* WMo3S8 (Cm): PET-OMat-S+D3(BJ) (machine-learned potential) heat of formation -1.0 eV atom⁻¹